Calculated properties

According to PBEsol on r2SCAN geometries, an extra magnesium atom in a low-density model of amorphous SiO2 (averaged over the lowest-energy site in each cell) (remark: not checked against measurements; the glass is a bond-switching model) has a transition level above valence band (+2/0) of 2.91 eV.

According to DFT-HSE06, I substitutional at the S site of freestanding single-layer 2H-WS2 (remark: such values missed their lab check) has a transition level above valence band (+1/0) of 1.42 eV, a transition level below conduction band (+1/0) of 0.94 eV, a transition level relative to the vacuum level (+1/0) of -4.69 eV, a transition level above valence band (0/-1) of 2.39 eV, a transition level below conduction band (0/-1) of -0.03 eV and a transition level relative to the vacuum level (0/-1) of -3.73 eV.

At the r2SCAN with HSE06 band edges level, interstitial Cr in ferroelectric LiNbO3 in R3c (remark: a lower state may be missing; less sure for a partly filled d or f shell; the host's gap is unsure; the guest may have taken a host atom's site) shows a transition level above valence band (+3/+2) of 4.17 eV and a transition level below conduction band (+3/+2) of 0.86 eV.

At the HSE06 on r2SCAN geometries level, an extra Cd atom in fluorosilicate glass (SiOF) with 7% F (averaged over the lowest-energy site in each cell) (remark: not checked against measurements; the glass is a bond-switching model) shows a transition level above valence band (+2/+1) of 2.66 eV and a transition level above valence band (+1/0) of 3.45 eV.

At the r2SCAN with HSE06 band edges + a hydrogenic model with r2SCAN's band mass level, Ge replacing B in zinc-blende BP in F-43m (remark: this method missed its lab check) shows a transition level above valence band (+1/0) of 1.91 eV and a transition level below conduction band (+1/0) of 0.06 eV.

At the DFT-HSE06 level, O at an interstitial site in low-density amorphous InGaZnO4, ρ = 4.75 g cm⁻³ (site with a peroxo group for q = 0, binding Zn (1.92 Å) and In (2.20 Å) through one O, and two In (2.14, 2.31 Å) through the other) (remark: a learned potential made the glass; not checked against measurements, and a related check on crystals missed; one site in one model; includes a lasting rearrangement of the glass) shows a transition level above valence band (0/-2) of 2.00 eV.

As measured, Ga2O3 (β, C2/m) has a defect level below the conduction band of 28 meV (for Si, shallow donor, neutral state of negative-U donor; Si assignment proposed, EPR temperature dependence) and a defect level below the conduction band of 30 meV (for Si, donor, Ga site, temperature-dependent Hall effect). At the r2SCAN with HSE06 band edges + a hydrogenic model with r2SCAN's band mass level, Si on Ga's site in α-Ga2O3 in R-3c (remark: the host's gap may be too narrow; this method missed its lab check) shows a transition level above valence band (+1/0) of 4.62 eV and a transition level below conduction band (+1/0) of 0.02 eV.

At the r2SCAN+rVV10 + spin-orbit coupling level, an adsorbed Ti atom on an isolated MoS2 monolayer (2H polytype) with both in-plane lattice constants expanded by 4% (remark: such values missed their lab check) shows a transition level above valence band (+2/+1) of -0.29 eV, a transition level below conduction band (+2/+1) of 1.17 eV, a transition level relative to the vacuum level (+2/+1) of -6.19 eV, a transition level above valence band (+1/0) of 0.19 eV, a transition level below conduction band (+1/0) of 0.69 eV and a transition level relative to the vacuum level (+1/0) of -5.71 eV.

According to DFT-HSE06, interstitial F in α-Al2O3 in R-3c (remark: a lower state may be missing; a charge may not be stable; the host's gap may be too narrow; this method missed its lab check) has a transition level above valence band (+2/+1) of 0.90 eV and a transition level below conduction band (+2/+1) of 7.21 eV.

Measurements on GaAs (F-43m) find a defect level above the valence band of 0.15 eV (for Cu, double acceptor, first ionization level). At the DD-r2SCAN level, Cu on Ga's site in zinc-blende GaAs in F-43m (in its lowest form at each charge) shows a transition level above valence band (-1/-2) of 0.57 eV, a pressure coefficient of the transition level's height above the valence band (-1/-2) of 7 meV/GPa and a pressure coefficient of the transition level's depth below the conduction band (-1/-2) of 107 meV/GPa.

According to DD-RSH-CAM, Mn replacing In in c-In2O3 (Wyckoff position 24d, coordinated by 6 O at an average distance of 2.19 Å) (remark: less sure for a partly filled d or f shell; the carriers may be the host's own; a charge may not be stable; the host's gap may be too wide; this method missed its lab check) has a transition level above valence band (+4/+2) of 1.04 eV, a transition level below conduction band (+4/+2) of 2.63 eV, a transition level above valence band (+2/+1) of 1.17 eV and a transition level below conduction band (+2/+1) of 2.50 eV.

At the r2SCAN+rVV10 level, an adatom of Sb on free-standing monolayer phosphorene (remark: such values missed their lab check) shows a transition level above valence band (+1/0) of 0.36 eV, a transition level below conduction band (+1/0) of 0.67 eV, a transition level relative to the vacuum level (+1/0) of -4.83 eV, a transition level above valence band (0/-1) of 1.14 eV, a transition level below conduction band (0/-1) of -0.11 eV and a transition level relative to the vacuum level (0/-1) of -4.06 eV.

According to DFT-HSE06, Mg replacing W in WO3 (tungsten oxide) in P2_1/c (remark: the host's gap is unsure) has a transition level above valence band (+1/-1) of 1.45 eV and a transition level below conduction band (+1/-1) of 1.66 eV.

At the DD-r2SCAN level, the Au interstitial in 4H-SiC (net magnetization 1 μB (q = 0), 0 μB (q = -1), metastable geometry for q = 0) (remark: one charge is never the lowest (negative U)) shows a transition level above valence band (0/-1) of 2.36 eV and a transition level below conduction band (0/-1) of 1.14 eV.

At the HSE06 + a hydrogenic model with r2SCAN's band mass level, Ti replacing In in wurtzite InN in P6_3mc (remark: an unsure finite-size correction; less sure for a partly filled d or f shell; this method missed its lab check) shows a transition level above valence band (+1/0) of 0.68 eV and a transition level below conduction band (+1/0) of 0.00 eV.

According to DFT-HSE06, interstitial W in rhombohedral YOF in R-3m (remark: a lower state may be missing; spin-orbit coupling matters here, and is left out; less sure for a partly filled d or f shell; the host's gap may be too narrow; this method missed its lab check) has a transition level above valence band (+1/0) of 5.55 eV and a transition level below conduction band (+1/0) of 1.08 eV.

According to rev-vdW-DF2, adjacent Mo and Se vacancies in a freestanding 2H-MoSe2 monolayer (remark: such values missed their lab check) has a transition level above valence band (-1/-2) of 1.62 eV, a transition level below conduction band (-1/-2) of -0.12 eV and a transition level relative to the vacuum level (-1/-2) of -3.92 eV.

According to G₀W₀@r2SCAN + r2SCAN relaxation energies, Pt on Ti's site in rutile TiO2 in P42/mnm (remark: spin-orbit coupling matters here, and is left out; less sure for a partly filled d or f shell; a charge may not be stable; the host's gap is unsure; not converged with the cell's size; not checked against measurements) has a transition level above valence band (+1/0) of 0.37 eV and a transition level above valence band (0/-1) of 2.74 eV.

At the DFT-HSE06 level, B replacing F in fluorite CaF2 (remark: the host's gap may be too narrow) shows a transition level above valence band (0/-1) of 7.01 eV, a transition level below conduction band (0/-1) of 2.44 eV, a transition level above valence band (-1/-2) of 8.96 eV and a transition level below conduction band (-1/-2) of 0.48 eV.

According to DFT-HSE06, a N-vacancy complex in diamond-cubic Ge in Fd-3m (N↑ − N↓ equivalent to 0 μB at q = -1 and 1 μB at q = -2) (remark: the spin is unsure; depends on the cell's size) has a transition level above valence band (-1/-2) of 0.44 eV and a transition level below conduction band (-1/-2) of 0.36 eV.

According to DFT-HSE06, the F interstitial in monoclinic ZrO2 in P2_1/c (net magnetization 1 μB (q = 0), 0 μB (q = -1), metastable geometry for q = 0) has a transition level above valence band (0/-1) of 1.22 eV and a transition level below conduction band (0/-1) of 4.07 eV.

According to DD-RSH-CAM, Ta replacing In in zinc-blende InAs (remark: spin-orbit coupling matters here, and is left out; less sure for a partly filled d or f shell; this method missed its lab check) has a transition level above valence band (+2/+1) of 0.33 eV and a transition level below conduction band (+2/+1) of 0.20 eV.

According to r2SCAN with HSE06 band edges, interstitial As in HfO2 in Pca21 (remark: a lower state may be missing; the guest may have taken a host atom's site; the host's gap may be too narrow) has a transition level above valence band (-1/-3) of 3.92 eV and a transition level below conduction band (-1/-3) of 2.16 eV.

At the dielectric-dependent range-separated hybrid r2SCAN level, S_int inside the layer in free-standing Janus WSSe monolayer (2H phase) (remark: the same atoms are lower as another defect; a charge is only barely stable; such values missed their lab check) shows a transition level above valence band (0/-1) of 2.68 eV, a transition level below conduction band (0/-1) of 0.08 eV, a transition level relative to the vacuum level (0/-1) of -3.43 eV, a transition level above valence band (-1/-2) of 2.77 eV, a transition level below conduction band (-1/-2) of -0.01 eV and a transition level relative to the vacuum level (-1/-2) of -3.34 eV.